{"compound": "hydroxylated monoclinic HfO2(-111), with 2.3 terminal OH and 2.3 bridging OH per nm²", "system": "Cl atom (in Cl3Ge; bonded to Ge) of reacted GeCl4 (split into Cl3Ge (on Hf and O) and Cl (on Hf)), coverage 0.76 per nm²", "method": "HSE06 ΔSCF on r2SCAN+rVV10 geometries", "remark": "not checked against measurements; other products may be lower", "Cl 2p3/2 XPS chemical shift referenced to the Cl atom bonded to Ge in the free GeCl4 molecule [eV]": -2.86}